First-principles data

Formula; Space group; Case; Functional; Electron work function [eV]; experiment
BiSe2; P-3m1; (01-11) surface; r2SCAN+rVV10; 5.01; -
Cs₂PtZn(101̄0) slab; P3̄m1; -; r2SCAN+rVV10; 1.78; -
Ni₂SiTa(101̄2) slab; P6₃/mmc; NM calculation; GGA-PBEsol; 4.55; -
PdAs2; Pnnm; (001) surface; r2SCAN+rVV10; 5.08; -
TiSi (titanium monosilicide); Cmcm; (101) surface; r2SCAN meta-GGA; 4.39; -
NbOsSi; Pnma; (101) surface; r2SCAN meta-GGA; 4.36; -
Ti2B3; Cmcm; (010) surface; r2SCAN meta-GGA; 3.78; -
Nb2WB2; P4/mbm; (100) surface; r2SCAN meta-GGA; 4.06; -
Pt3InSn5; C2/c; (21-1) surface; r2SCAN meta-GGA; 4.53; -
PdScSi(100) slab; Pnma; -; r2SCAN meta-GGA; 2.74; -
Ba₄Cu₅NbO₁₄Sm₂(101) slab; P4/mbm; -; r2SCAN meta-GGA; 4.22; -
Hf4AsN4Te; P-6m2; (0001) surface; r2SCAN meta-GGA; 5.45; -
NiTe3; P2/m; (201) surface, no spin; r2SCAN+rVV10; 4.91; -
L12-ordered AgCu₃(110) slab; -; -; r2SCAN+rVV10; 4.52; -
HgNb7S16; P2/c; (001) surface; r2SCAN+rVV10; 6.03; -
Hf₃N₈Nb₄(112̄2) slab; P6₃/mmc; -; r2SCAN meta-GGA; 3.32; -
hexagonal close-packed rhenium(0001) slab; -; -; r2SCAN meta-GGA; 4.98; work function 5.59 eV (single crystal, (0001) face)
Al₆Co(101) slab; Cmcm; NM calculation; r2SCAN meta-GGA; 4.29; -
Ga₂Os₅Ta₂(001) slab; Cmcm; -; r2SCAN meta-GGA; 4.72; -
N₄ScTi₅(22̄1) slab; P1̄; -; GGA-PBEsol; 3.25; -
BCuPt₂(130) slab; Immm; -; r2SCAN meta-GGA; 5.29; -
alpha-Hg; R-3m; (02-21) surface; r2SCAN+rVV10; 4.40; Hg (solid, R-3m): work function 4.43 eV (polycrystal, 173 K)
purple plague (AuAl2); Fm-3m; (110) surface; GGA-PBEsol; 4.61; -
CuLa₃O(010) slab; Cmcm; -; r2SCAN meta-GGA; 2.81; -
K3Al12O4N10; P-42m; (001) surface; r2SCAN+rVV10; 2.35; -
NPd₂V₂(0001) slab; R3̄m; -; r2SCAN meta-GGA; 4.25; -
ordered Hf₀.₅Zr₀.₅Ni₃(110) slab; Fm3̄m; NM calculation; GGA-PBEsol; 4.39; -
N₂₀Rb₄Ta₅W₁₀(100) slab; Amm2; -; r2SCAN meta-GGA; 1.96; -
AgPt₃Sn₆(111) slab; I4/mmm; -; r2SCAN meta-GGA; 4.31; -
C₂WY(001) slab; Pnma; -; r2SCAN meta-GGA; 4.40; -
SiZr₃(001) slab; P4₂/n; -; r2SCAN meta-GGA; 3.78; -
CoIr(0001) slab; P3̄m1; -; r2SCAN meta-GGA; 5.28; -